Calculated properties

At the r2SCAN+rVV10 level, a Mo atom (bonded to 6 C) of intact adsorbed Mo(CO)6 on hydroxylated w-ZnO(0001) with a bridging OH coverage of 5.6 nm⁻² (at a coverage of 0.92/nm²) (remark: the slab has an unscreened polarization field; a bond of the surface opens) shows a shortest bond length Mo-C of 1.98 Å, a longest bond length Mo-C of 2.24 Å and a height above the adsorbate-free surface's top heavy atom of 2.6 Å.